First-principles data

With DFT-r2SCAN, we obtain for orthorhombic Hf3CSb (space group Cmcm) a resistivity times mean free path along worst axis of 35.1 ×10⁻¹⁶ Ω m². Calculations on tetragonal Ru4ZnAl5 (space group P4/mmm) with DFT-r2SCAN yield a resistivity times mean free path along worst axis of 24.6 ×10⁻¹⁶ Ω m². Calculations on AgZnAl6 (space group Amm2) with DFT-r2SCAN yield a resistivity times mean free path along worst axis of 8.29 ×10⁻¹⁶ Ω m². With DFT-r2SCAN, we obtain for trigonal K3LiCd2F9 (space group P-3m1) a resistivity times mean free path along worst axis of 223 ×10⁻¹⁶ Ω m² and a spin polarisation of current of -100 %.